According to DFT (r2SCAN), SnTi₈O in C222₁ has an E_f of -0.71 eV/atom.
At the DFT (r2SCAN) level, NbHfBa₂C₂ON in Pmma shows an E_f of -1.31 eV/atom.
According to DFT (r2SCAN), PdFe in P3̄m1 has an E_f of -0.07 eV/atom.
At the r2SCAN+rVV10 level, WCs₆O₄TeF₂ in F4̄3m shows an E_f of -2.29 eV/atom.
At the DFT (r2SCAN) level, PtTi₃HfB₇ in P3̄m1 shows an E_f of -1.04 eV/atom.
According to r2SCAN+rVV10, MnSbSiO₈ in C222₁ has an E_f of -1.69 eV/atom.
According to hybrid DFT (HSE06), IrAl₁₆Ga₇In₈O₄₈ in P2 has an E_f of -2.32 eV/atom.
According to r2SCAN+U, MoY₃O₆ in R3̄ has an E_f of -3.47 eV/atom.
At the DFT (r2SCAN) level, RuZr₅Sb₃ in P6₃/mcm shows an E_f of -0.72 eV/atom.
At the r2SCAN+rVV10 level, HfAgYTe₄ in P2/m shows an E_f of -0.97 eV/atom.
At the DFT (r2SCAN) level, Cu shows an E_f of 0.00 eV/atom.
According to r2SCAN+rVV10, PbO in Cmcm has an E_f of -1.23 eV/atom. When PbO (β (yellow)) is measured, the formation enthalpy is -51.94 kcal/mol (298 K).
At the DFT (r2SCAN) level, GdBeAlO4 in Pnma shows an E_f of -3.25 eV/atom.
At the r2SCAN+rVV10 level, PaO(BO3) in P-1 shows an E_f of -3.26 eV/atom.
According to r2SCAN+rVV10, ScK₂SbSe₄ in R3̄m has an E_f of -1.33 eV/atom.
At the r2SCAN+rVV10 level, Sn₂SmO₃Cl in P4/nmm shows an E_f of -2.30 eV/atom.
At the DFT (r2SCAN) level, MgTlF₃ in P6₃/mmc shows an E_f of -3.07 eV/atom.
At the DFT (r2SCAN) level, Sc₂CuKSe₄ in Cmcm shows an E_f of -1.58 eV/atom.
At the DFT (r2SCAN) level, Nb₁₂K₅O₃₂ in P2/m shows an E_f of -2.82 eV/atom.
At the DFT (r2SCAN) level, Pt₂LaBaSi₆ in Amm2 shows an E_f of -0.76 eV/atom.
At the DFT (r2SCAN) level, ScPd7 in Fm-3m shows an E_f of -0.45 eV/atom.
According to r2SCAN+rVV10, Ta₂₀CsTe₃Se₅ in Cm has an E_f of -0.39 eV/atom.
At the DFT (r2SCAN) level, CuSc3SiS7 in R-3 shows an E_f of -1.51 eV/atom.
At the DFT (r2SCAN) level, Hf₆C₅Bi₂ in R3̄m (spin-restricted) shows an E_f of -0.93 eV/atom.